DFT results

(110) AuGeP2 surface [I-42d, No. 122], 5.9 Å thick film; HSE06; density of states within about 0.2 eV of the Fermi level: 0.506 states/eV per atom
RuNiAl2 [P4/mmm]; HSE06; theoretical band gap: 0.00 eV